Computed values

Task: estimate the r²SCAN+U, with HSE06's ε∞ result for Fe2GeO5 (space group No. 2).
Answer: highest vibration at Γ, with the longitudinal shift 851 cm⁻¹ and static birefringence 0.57

Task: estimate the r²SCAN+U, with HSE06's ε∞ result for DyFeO3 (space group Pnma).
Answer: highest vibration at Γ, with the longitudinal shift 666 cm⁻¹

Q: What does r²SCAN+U, with PBEsol+U's ε∞ give for In3VO6 (space group Ia-3)?
A: The highest vibration at Γ, with the longitudinal shift is 631 cm⁻¹ and the largest principal refractive index is 2.25.

Q: What does r²SCAN+U, with HSE06's ε∞ give for V4MgO10 (space group No. 2)?
A: The highest vibration at Γ, with the longitudinal shift is 1006 cm⁻¹ and the width of negative permittivity between 770 and 1250 cm⁻¹ is 54.6 cm⁻¹.

Task: estimate the r²SCAN+U, with HSE06's ε∞ result for melilite-type CoSr2Ge2O7.
Answer: highest vibration at Γ, with the longitudinal shift 863 cm⁻¹

Q: What does r²SCAN+U+rVV10, with HSE06's ε∞ give for Mo2MgO4 (space group No. 227)?
A: The highest vibration at Γ, with the longitudinal shift is 658 cm⁻¹ and the largest principal refractive index is 2.23.

Q: What does r²SCAN+rVV10, with HSE06's ε∞ give for Ti2Si2O7 (space group No. 12)?
A: The highest vibration at Γ, with the longitudinal shift is 1257 cm⁻¹.

Q: What does r²SCAN+U, with HSE06's ε∞ give for monoclinic nickel tungstate?
A: The highest vibration at Γ, with the longitudinal shift is 902 cm⁻¹ and the largest principal refractive index is 2.30.